Calculated properties

Calculations on an O atom (neighbours In at 2.11 Å (which has 5 O), In at 2.16 Å (5 O), In at 2.19 Å (6 O), In at 2.31 Å (6 O); 2.42 Å from the defect) at an O vacancy (charge 0; the missing O was bonded to 4 In; nearest metals In at 2.0 Å, In at 2.0 Å, In at 2.5 Å, In at 2.6 Å and In at 3.3 Å) in indium zinc oxide (amorphous, 2 In per 1 Zn) with r2SCAN (remark: not checked against measurements; a learned potential made the glass; it may ionize in a larger cell; includes a lasting rearrangement of the glass; with the core hole its sign may differ) yield an initial-state O 1s binding-energy shift (relative to its element's mean in the defect-free film) of 0.27 eV and an initial-state O 1s binding-energy shift (relative to the same atom without the defect) of 0.75 eV.
With r2SCAN, we obtain for an O atom (neighbours Zn at 1.93 Å (which has 4 O), In at 2.08 Å (4 O), In at 2.10 Å (5 O); 2.38 Å from the defect) at an O vacancy holding two H (charge 0; as two H on metals; the missing O was bonded to 2 In and 1 Ga; nearest metals Ga at 1.8 Å, In at 2.1 Å, In at 2.5 Å, Ga at 3.0 Å and Zn at 3.0 Å) in amorphous In-Ga-Zn oxide (In:Ga:Zn = 2:3:1) (remark: not checked against measurements; a learned potential made the glass; with the core hole its sign may differ) an initial-state O 1s binding-energy shift (relative to its element's mean in the defect-free film) of 0.20 eV and an initial-state O 1s binding-energy shift (relative to the same atom without the defect) of 0.57 eV.